Simulation summary

HISS predicts that interstitial H in a non-crystalline In-Ga-Zn mixed oxide (In:Ga:Zn = 1:3:6 by moles of metal) (remark: a learned potential made the glass; not checked against measurements; in r2SCAN it would probably ionise first at some sites) has a standard deviation among sites of the lowest barrier to a single H jump between cations, q = -1 of 0.43 eV. CCSD(T)//ωB97X-D3(BJ) predicts that the gas-phase DEA reaction TaClBr2 + e⁻ → TaClBr + Br⁻ (remark: not checked against measurements; a ground state's spin is unsure) has a 0 K thermochemical limit for the reaction of 0.73 eV. transition-state theory on HSE06-D3(BJ)//r²SCAN+rVV10 (no better than guessing on published processes) predicts that the initial uptake of SiCl4 with no inhibitor on bare Si(100), with buckled dimers (p(2×2)) versus dried amorphous SiO2, with strained, exposed Si and 1.4 free OH per nm² (at 10 Pa precursor) (remark: r2SCAN+rVV10 missed its lab check on sticking probabilities; first steps on ideal surfaces, not a film's selectivity; one patch of a glass that a learned potential made; the limits are for a further step that takes 1 s or no time; the slab has a lower form; this approach missed its lab check on selectivity; uptake on bare Si may be too low) has a lower bound on the number of orders of magnitude by which the uptake rate on bare Si exceeds that on dried SiO2 at 400 °C of 3.1, a lower bound on the number of orders of magnitude by which the uptake rate on bare Si exceeds that on dried SiO2 at 500 °C of 2.8, a lower bound on the number of orders of magnitude by which the uptake rate on bare Si exceeds that on dried SiO2 at 600 °C of 2.6, an upper bound of the log10 uptake rate on bare silicon relative to dried SiO2 at 400 °C of 4.5, an upper bound of the log10 uptake rate on bare silicon relative to dried SiO2 at 500 °C of 4.8 and an upper bound of the log10 uptake rate on bare silicon relative to dried SiO2 at 600 °C of 4.3. transition-state theory on ωB97M-V//r²SCAN+rVV10 with a CCSD(T) cluster correction gives the reaction O-SiCl3* + H2O → O-SiCl2(OH)* + HCl (co-reactant's ligand exchange; following O-H* + SiCl4 → O-SiCl3* + HCl; the grafted Si is bonded to one O of the surface) on SiO2(101) surface (α-cristobalite) bearing 4.9 OH/nm² as single silanols (periodic surface cell, 1.63 nm²) (remark: r2SCAN+rVV10 missed its lab check on barriers; a higher saddle may lie on the way) a lg(k/s⁻¹), adsorbed state → TS, at 300 °C of 3.9 and a lg(k/s⁻¹), adsorbed state → TS, at 400 °C of 4.9. HSE06 hybrid DFT gives N on O's site in amorphous In-Ga-Zn oxide (In:Ga:Zn = 1:2:1) (at an O site originally bonded to Zn at 1.99 Å, In at 2.16 Å, Ga at 2.18 Å, In at 2.23 Å) (remark: a learned potential made the glass; not checked against measurements, and a related check on crystals missed; one site in one model) a V_O filling energy per ½N2 (charge 0 vacant, -1 occupied, εF at the CBM, negative if energy is released) of 0.38 eV and a V_O filling energy per ½N2 (charge +2 vacant, -1 occupied, εF at the CBM, negative if energy is released) of -0.41 eV. optB88-vdW//rev-vdW-DF2 gives the formation of cyclo[C(CH2CH3)CCHCHCH]* and OH* from adsorbed ethylcyclopentadienyl and O* on Ru(10-15) (remark: the same calculation in rev-vdW-DF2 missed its lab check) an Ea relative to separately adsorbed reactants of 1.56 eV. DD-PBE0 on HSE06 geometries gives a H–Ag defect pair (H(i)–Ag(Si)) in diamond cubic silicon (charge -1, spin 1/2, about Cs symmetry, nucleus: Si with 4 Si at 2.35 to 2.36 Å, 3.8 Å from the atom with the most spin, mean of 2 alike, the lower in axial coupling's size of 2 such) (remark: not fully relaxed) a local spin population from Voronoi analysis of 0.015 electrons. DFT (PBEsol) predicts that the open [11-2] step on the (111) surface of Al3Sc (scandium trialuminide) (L12 structure, unreconstructed, one layer high, from the vicinal (132) surface with terraces 5.8 Å wide, lowest-energy edge termination in PBEsol at midway chemical potentials, whose least coordinated atom is Sc with 6 neighbours, with 0.33 more Sc atoms per period than the crystal and its terraces would have) has a decrease in step formation energy per step period upon structural relaxation of 38 meV, an excess broken bonds over the flat terrace per repeat unit of the step edge (bond length ≤ 3.46 Å) of 8, a period along the step edge of 9.98 Å and a height of the surface step of 2.35 Å.